Computed values

Fe2CrSe4 [P-1, no. 2] by DFT (r2SCAN) => ratio of bulk modulus to shear modulus 1.88, longitudinal acoustic velocity 4.06 km s⁻¹, transverse speed of sound 2.26 km s⁻¹, mean sound speed 2.52 km s⁻¹, θ_Debye 278 K, minimum lattice thermal conductivity 0.65 W m-1 K-1
Ba8Sb3AsI4 [R-3m, no. 166] by r2SCAN+rVV10 => 4s orbital population per As atom (occupied states) 1.8, occupied As 4s band center relative to the valence band maximum -8.52 eV, 4p orbital population per As atom (occupied states) 5.0, occupied As 4p band center relative to the valence band maximum -0.53 eV, 5p orbital population per I atom (occupied states) 5.7, occupied I 5p band center relative to the valence band maximum -3.75 eV
PaNiAs [P-6m2] by DFT (r2SCAN) => Fermi-level density of states 0.19 per eV per atom
Fr2PdP [Amm2, no. 38] by r2SCAN+rVV10 => 4d orbital population per Pd atom (occupied states) 9.4, barycentre of the filled part of the Pd 4d band referenced to the Fermi energy -2.80 eV, 3p orbital population per P atom (occupied states) 4.2, barycentre of the filled part of the P 3p band referenced to the Fermi energy -2.19 eV
Rb2KScBr6 [P21/c, no. 14] by r2SCAN+rVV10 => volume per atom 34.8 Å³ per atom
TaRu3 [R-3m, no. 166] by DFT (r2SCAN) => DOS at the Fermi level (SOC included) 1.10 per eV per atom, cohesive energy per atom with spin-orbit coupling (SOC) 6.66 eV/atom
PbAcPuO6 [P-31c, no. 163] by r2SCAN+U => mean Pb Bader volume 23.3 Å^3, mean Ac Bader volume 23.1 Å^3, mean Pu Bader volume 13.2 Å^3, mean O Bader volume 15.1 Å^3
La10Sn3As3 [P-62m, no. 189] by DFT (r2SCAN) => nearest-neighbour La–La distance 3.07 angstrom, shortest La–As bond length 3.09 angstrom, shortest La–Sn bond length 3.18 angstrom